DFT results

We ran DD-r2SCANH on a neutral P vacancy (site 1 of 4) in InAl4P4Sb (space group R3m) (40-atom cell) (remark: doubtful) and found that its net spin moment of the cell is 0.500 μB and its largest spin moment on one atom is 0.069 μB. We ran DFT-r2SCAN on Si substituting for P in SrTiP2O8 (space group C2/c) (1 in 8) (remark: doubtful: the cell isn't fully relaxed) and found that its net spin moment of the cell is 1 μB and its largest spin moment on one atom is 0.603 μB. We ran HSE06+D3(BJ) on a neutral Hf vacancy in HfZrVS6 (space group R3) (36-atom cell) and found that its net spin moment of the cell is 0.000 μB and its largest spin moment on one atom is 0.003 μB. We ran vdW-DF-cx on Mn substituting for Ge in ZrGeO4 (space group I41/a) (1 in 4) and found that its net spin moment of the cell is 3 μB and its largest spin moment on one atom is 2.525 μB. We ran r2SCAN+rVV10 on B_C in tetragonal CuRbC2 (space group P42/mmc) (1 in every 16 substituted) (remark: doubtful: the cell isn't fully relaxed) and found that its net spin moment of the cell is 1 μB and its largest spin moment on one atom is 0.174 μB. When As substituting for S in CsLaS2 (space group R-3m) (1 in 14) is calculated with SCAN, the net spin moment of the cell is 1 μB and the largest spin moment on one atom is 0.337 μB. When Ti_Sc (site 1 of 3) in rhombohedral scandium(III) sulfide (space group R-3) (1 in every 12 substituted) is calculated with r2SCAN+SOC, the net spin moment of the cell is 0.992 μB, the largest spin moment on one atom is 0.705 μB and the largest orbital moment on one atom, in size is 0.002 μB. We ran HLE17 on Rh_Fe in trigonal Fe2NaK3O8 (space group P-3m1) (1 in every 6 substituted) (remark: doubtful) and found that its net spin moment of the cell is 7 μB and its largest spin moment on one atom is 1.387 μB. When V_Ti^0 in trigonal TiZr2S6 (space group P-3m1) (36-atom host supercell) is calculated with r2SCAN+D3(BJ) (remark: doubtful: the moment doesn't fit the electron count, so bands are partly filled on this k-mesh), the net spin moment of the cell is 0.667 μB and the largest spin moment on one atom is 0.127 μB. When Cu substituting for Sn in Sr2SnO4 (space group Cmce) (1 in 4) is calculated with r2SCAN+rVV10, the net spin moment of the cell is 1 μB and the largest spin moment on one atom is 0.520 μB. When W_In in trigonal InSiTe3 (space group P-31m) (1 in every 6 substituted) is calculated with PBEsol+SOC, the net spin moment of the cell is 2.969 μB, the largest spin moment on one atom is 1.674 μB and the largest orbital moment on one atom, in size is 0.080 μB. We ran MS1 on V_Nb^0 in monoclinic aluminum niobate (space group C2/c) (24-atom host supercell) and found that its net spin moment of the cell is 5 μB and its largest spin moment on one atom is 0.819 μB.